Calculated properties

We ran r2SCAN on the NdNi4Cd (100) surface [F-43m] (outermost layer a half-occupied layer of Nd, subsurface 2 Ni) and found that its tensile surface stress averaged over directions is 2.4 N/m.
When the Pb2Ti4O9F2 (10-1) surface [C2/m] (outermost layer Pb, subsurface O) is calculated with r2SCAN, the tensile surface stress averaged over directions is 1.3 N/m.
We ran r2SCAN on the MgTi5O10 (001) surface [P21/m] (outermost layer 2 O, subsurface O) and found that its tensile surface stress averaged over directions is 1.2 N/m.
We ran r2SCAN on the ScNiSi3 (010) surface [Cmmm] (outermost layer 2 Si, subsurface Ni) and found that its tensile surface stress averaged over directions is 4.3 N/m.
When the (111) surface of Ba2Cd2Sb3 [C2/m] (ending in Ba over Cd) is calculated with r2SCAN+rVV10, the tensile surface stress averaged over directions is 0.0 N/m.
When the (010) surface of FeNi5 [Cmmm] (ending in 2 Ni over FeNi) is calculated with r2SCAN, the tensile surface stress averaged over directions is 1.7 N/m.
We ran r2SCAN on the Ba2Au3 (010) surface [Cmcm] (outermost layer Ba, subsurface Au) and found that its tensile surface stress averaged over directions is 0.6 N/m.
We ran r2SCAN on the NiAs-type titanium monoselenide (10-11) surface [P63/mmc] (outermost layer a half-occupied layer of Ti, subsurface Se) and found that its tensile surface stress averaged over directions is 0.6 N/m.
When the (001) surface of K2S2O8 [P-1] (ending in O over O and K) is calculated with r2SCAN, the tensile surface stress averaged over directions is 0.3 N/m.
We ran r2SCAN on the (010) surface of Pb5Zr2Ti3O15 [Pmm2] (ending in half a plane of PbO over ZrO2, PbO and TiO2) and found that its tensile surface stress averaged over directions is 2.7 N/m.
When the Rh2TiAl (101) surface [I4/mmm] (outermost layer a half-occupied layer of Ti, subsurface Rh) is calculated with r2SCAN, the tensile surface stress averaged over directions is 1.5 N/m.
We ran r2SCAN on the CuIn (10-11) surface [P6/mmm] (outermost layer a half-occupied layer of Cu, subsurface In) and found that its tensile surface stress averaged over directions is 1.0 N/m.